At the PBEsol level, a manganese-on-lithium substitution in Heusler LiAg2In (1 in 8) shows a substitution energy of 1.40 eV. According to PET-OMat-S (machine-learned potential), a phosphorus-on-selenium substitution (site 1 of 3) in SnPt2Se6 (P-3m1) (1 in 24) (remark: doubtful: it includes the strain energy of another functional's geometry) has a substitution energy of 0.59 eV.